Calculated properties

Task: estimate the hybrid DFT (HSE06) result for N on O's site next to N on O's site in α-Al2O3 (R-3c) (charge +2, spin 1, about C1 symmetry, nucleus: Al with 5 O at 1.85 to 1.97 Å and 1 N at 2.01 Å, 2.79 Å from the atom with the most spin).
Answer: ²⁷Al quadrupolar coupling constant 3.56 MHz, η 0.30, atomic spin population (Voronoi partitioning) 0.035 electrons, site-projected net spin of s character (PAW sphere) 0.006 electrons, local p-channel spin population (PAW-sphere projection) 0.013 electrons and d-projected spin magnetization within the atom's PAW sphere 0.008 electrons

Q: What does DD-PBE0 on HSE06 geometries give for the Al vacancy (VAl) in w-AlN (charge -2, spin 1/2, about Cs symmetry, nucleus: Al with 4 N at 1.86 to 1.90 Å, 1.88 Å from the atom with the most spin)?
A: The ²⁷Al quadrupolar coupling constant is -5.00 MHz and the atomic spin population (Voronoi partitioning) is 0.003 electrons.